{"formula": "iron(II) bromide (FeBr2)", "case": "2D sheet", "xc": "LDA", "total magnetic moment per atom [Bohr magnetons per atom]": 1.33}